r²SCAN+rVV10 run on hydrogen-covered Si(001)-(2×1) surface, apart from the reaction site, with one germanium atom in the nearest equivalent top-layer site that has no bond to the reaction site, reaction Ge2H6(g) → GeH3* + GeH3* (dissociative adsorption) at the two atoms of one dimer (bare Si and bare Si), 2.36 nm² slab cell finished: zero-point correction to E_ads before reaction = 0.01 eV, zero-point vibrational energy (ZPVE) correction to the reaction energy of the product relative to the separated reactants = 0.04 eV
r²SCAN+rVV10 run on hydrogen-covered silicon (111) surface, reaction BH3(g) + H* → BH2* + H2(g) (exchange with a surface group; the two bonds swap partners) at a surface Si atom, 1.15 nm² slab cell finished: zero-point correction to E_ads before reaction = 0.12 eV, zero-point vibrational energy (ZPVE) correction to the reaction energy between separated reactants and separated products = -0.10 eV
r²SCAN+rVV10 run on H-covered Ge(001)-2×1, reaction GeH2(g) + H* → GeH3* (insertion in a surface bond) at a surface Ge atom, 2.56 nm² cell finished: zero-point correction to E_ads before reaction = 0.08 eV, zero-point vibrational energy (ZPVE) correction to the reaction energy of the product relative to the separated reactants = 0.14 eV
r²SCAN+rVV10 run on 4H-polytype SiC, (000-1) surface with bilayer steps, remaining dangling bonds terminated by H, reaction SiH2Cl2(g) → SiHCl2* + H* (dissociative adsorption; SiHCl2 goes to the C atom and H to the Si atom) at an atom of a step's edge and a top atom bonded to it (bare Si and bare C), 2.62 nm² slab cell finished: zero-point correction to E_ads before reaction = 0.02 eV, zero-point vibrational energy (ZPVE) correction to the reaction energy of the product relative to the separated reactants = 0.07 eV
r²SCAN+rVV10 run on hydroxylated bixbyite In2O3(111), with 3.4 bridging OH per nm², etch step HF(g) → F (on 1 In) + H (on 1 O) (HF splitting its H-F bond, starting over In and O), 1.78 nm² cell finished: ΔZPE for reactant adsorption = 0.03 eV, change in zero-point energy from the separated reactants to the product = 0.11 eV
r²SCAN+rVV10 run on amorphous SiO2 surface with 1.4 free OH/nm², etch step (*O)2SiF2 + HF(g) → (*O)SiF3 + *OH (HF breaking the Si-O back bond, with a neighbouring group of the surface as the proton's relay; once the site has reacted with 1 HF), site: Si, initial bonds: F 1.58 Å, F 1.58 Å, O 1.59 Å, O 1.60 Å, bond broken: 1.60 Å, cell area: 1.45 nm² (remark: one patch of a glass that a learned potential made; one site of one small amorphous model; the surface is metastable, as it has a lower form) finished: ΔZPE for reactant adsorption = 0.08 eV
r²SCAN+rVV10 run on clean (10-10)-oriented GaN surface, reaction B(C2H5)3(g) → B(C2H5)2* + C2H5* (dissociative adsorption; B(C2H5)2 goes to the N atom and C2H5 to the Ga atom) at two bonded surface atoms (bare Ga and bare N), 1.32 nm² slab cell finished: zero-point correction to E_ads before reaction = -0.03 eV, zero-point vibrational energy (ZPVE) correction to the reaction energy of the product relative to the separated reactants = 0.01 eV
r²SCAN+rVV10 run on bare monoclinic HfO2(001), etch step *HfF2 + HF(g) → *HfF2-F + H (on 1 O) (HF splitting its H-F bond; once the site has reacted with 2 HF), 1.06 nm² cell (remark: the surface is metastable, as it has a lower form) finished: ΔZPE of adsorption before reaction = 0.06 eV
r²SCAN+rVV10 run on AlN(10-10), with one NH2 on each top Al and one H on each top N, reaction N-AlMe2* + H → N-AlMe(CH2)* + H2 (hydrogen abstraction by a radical; following N-H* + AlMe3 → N-AlMe2* + CH4; the grafted Al is bonded to one N and one NH2 of the surface), 0.93 nm² cell (remark: no other adsorption site was searched) finished: zero-point correction to the adsorption energy of the unreacted molecule = 0.01 eV
r²SCAN+rVV10 run on α-AlF3(01-12) with one added AlF3 unit, ligand transfer F* + AlH(CH3)2 → H* + AlF(CH3)2, which hands H to the added Al atom (originally bonded to 5 F), 1.92 nm² cell finished: ΔZPE of adsorption before reaction = 0.12 eV, zero-point vibrational energy correction to the overall reaction energy, separated reactants to separated products = 0.03 eV
r²SCAN+rVV10 run on Nb(110) surface, no adsorbates or surface termination groups, reaction SiMe3(NMe2) → SiMe3* + NMe2* (dissociative adsorption), 1.23 nm² slab cell finished: zero-point correction to E_ads before reaction = -0.02 eV, zero-point vibrational energy (ZPVE) correction to the reaction energy of the product relative to the separated reactants = -0.07 eV
r²SCAN+rVV10 run on monoclinic ZrO2(-111), hydroxylated, with 4.5 bridging OH groups per square nanometre, etch step *Zr + *OH + HI(g) → *Zr-I + H2O(g) (HI turning OH into H2O), lateral cell area of 1.33 nm² finished: ΔZPE of adsorption before reaction = 0.04 eV, zero-point vibrational energy correction to the overall reaction energy, separated reactants to separated products = 0.06 eV